Simulation summary

Calculations on the (010) surface of SiC (space group Amm2) (12.6 Å film) with LDA (remark: doubtful: it includes the strain energy of another functional's geometry) yield a surface energy of 2.47 J/m². Experiment gives SiC (phase not stated) a mean surface energy of 2.8 J/m² (ceramic).

Calculations on the Ta₃TiC₂Sn₂(112̄0) surface (space group P3m1) (4.8 Å thin film) with PET-OMat-S (machine-learned potential) yield a surface energy of 1.91 J/m².

With r²SCAN+rVV10, we obtain for the Nb₅In(110) surface (space group P4/mmm) (9.6 Å thin film) (remark: doubtful: it includes the strain energy of another functional's geometry) a surface energy of 2.30 J/m².

Calculations on the ordered Bi₂Se₀.₅Te₂.₅(010) surface (space group C2/m) (4.3 Å thin film) with r²SCAN (remark: doubtful: it includes the strain energy of another functional's geometry) yield a surface energy of 0.22 J/m².

With PBEsol, we obtain for the MoCu(110) surface (space group P4/mmm) (9.1 Å thin film) a surface energy of 2.71 J/m².

Calculations on the (100) surface of Sc2Zn2Sn (space group P4/mbm) (10.2 Å film) with r²SCAN+SOC (remark: doubtful: it includes the strain energy of another functional's geometry) yield a surface energy of 1.30 J/m².

Calculations on the (10-10) surface of Ti3Cu4Ge2 (space group P-62m) (21.2 Å film) with r²SCAN+rVV10 (remark: doubtful: it includes the strain energy of another functional's geometry) yield a surface energy of 2.29 J/m².

With WC, we obtain for the Au₃AgZn₄(112̄0) surface (space group R3̄m) (6.6 Å thin film) (remark: doubtful: it includes the strain energy of another functional's geometry) a surface energy of 1.30 J/m².

With MS-B86bl, we obtain for the Mo₂CSi(112̄0) surface (space group P6̄m2) (7.4 Å thin film) (remark: doubtful: it includes the strain energy of another functional's geometry) a surface energy of 2.48 J/m².

With r²SCAN+rVV10, we obtain for the Pd₂AgCuIn(112̄0) surface (space group R3m) (8.7 Å thin film) (remark: doubtful: it includes the strain energy of another functional's geometry) a surface energy of 0.91 J/m².

Calculations on the TiCu₂Ga(110) surface (space group Fm3̄m) (4.2 Å thin film) with HSE06 (remark: doubtful: it includes the strain energy of another functional's geometry) yield a surface energy of 1.59 J/m².

With r²SCAN, we obtain for the NbNi₃(0001) surface (space group R3̄m) (6.4 Å thin film) a surface energy of 2.32 J/m².

With PBEsol, we obtain for the K₂YO₆I(110) surface (space group Fm3̄m) (8.7 Å thin film) a surface energy of 1.19 J/m².

With r²SCAN, we obtain for the Zr₃TaC₂N₂(112̄0) surface (space group R3̄m) (6.4 Å thin film) a surface energy of 3.16 J/m².

With PET-MAD-S 1.6 (machine-learned potential), we obtain for the PtPd₂Te₆(101̄0) surface (space group R3̄) (8.1 Å thin film) a surface energy of 0.69 J/m².

With HISS, we obtain for the Ir₅Rh₄(001) surface (space group Immm) (11.4 Å thin film) (remark: doubtful: it includes the strain energy of another functional's geometry) a surface energy of 3.49 J/m².